Task: estimate the PBEsol result for platinum nickel silicide (PtNi3Si5) (space group P3m1).
Answer: average DOS within approximately ±0.4 eV of the Fermi level 0.296 states/eV per atom

Task: estimate the PBEsol result for a gadolinium substitutional on molybdenum (12-fold site) in molybdenum boride (Mo3B2) (space group P4/mbm) (1 of 18 replaced).
Answer: average DOS within approximately ±0.4 eV of the Fermi level 0.548 states/eV per atom, spin polarization ratio near the Fermi energy -1.65 %, total spin magnetic moment of the cell 6.959 μB and maximum atom-resolved spin moment 6.867 μB

Q: What does PBEsol give for Hf2CoAl8 (space group P4/mmm)?
A: The average DOS within approximately ±0.4 eV of the Fermi level is 0.383 states/eV per atom.

Q: What does BEEF-vdW give for a gallium substitutional on platinum (next to 1 Au and 11 Pt) in intermetallic Pt8Au (space group I4/mmm) (1 of 24 replaced)?
A: The average DOS within approximately ±0.4 eV of the Fermi level is 1.306 states/eV per atom.

Q: What does HSE06 give for intermetallic Ti2W10AlCu3 (space group Fmm2)?
A: The average DOS within approximately ±0.4 eV of the Fermi level is 0.732 states/eV per atom and the mixing enthalpy with respect to P-4m2 TiW5Al2 and P-4m2 TiW5Cu2 is 14.34 meV atom⁻¹.

Q: What does r2SCAN give for intermetallic Ti2Mo5 (space group R-3m)?
A: The average DOS within approximately ±0.4 eV of the Fermi level is 0.772 states/eV per atom.

Task: estimate the HSE06 result for intermetallic Sc3Rh4Zn (space group R-3m) (remark: doubtful: the k-mesh, or the interpolation on it, may be too coarse).
Answer: average DOS within approximately ±0.4 eV of the Fermi level 0.245 states/eV per atom

Task: estimate the PBEsol result for intermetallic Sr3CaAu6Ag2 (space group F222).
Answer: average DOS within approximately ±0.4 eV of the Fermi level 0.349 states/eV per atom